{"compound": "amorphous SiO2 surface with 4.1 OH groups per nm²", "system": "band of the antisymmetric C-H stretch of CH2 bonded to C and N (mixed with the symmetric C-H stretch of CH3 bonded to C; 2 modes per cell) at the reacting site after the step O-H* + O-Hf(NEtMe)3* → (O)2Hf(NEtMe)2* + HNEtMe (earlier: Hf(NEtMe)4 binds at O-H and loses NEtMe as HNEtMe), 1.5 nm² cell", "method": "rev-vdW-DF2", "remark": "one small patch, and a learned potential made the glass; the product may have lower forms", "mean bond length ⟨r⟩ of the stretching bonds [Å]": 1.107}
{"compound": "otherwise H-covered Si(110)", "system": "band of the Si-H stretch of SiH3 bonded to Si (2 modes per cell) at the reacting site after the step Si2H6(g) → Si2H5* + H* (at two bonded surface atoms (bare Ge and bare Ge)), 1.3 nm² cell", "method": "PBEsol", "remark": "the product may have lower forms", "mean bond length ⟨r⟩ of the stretching bonds [Å]": 1.501}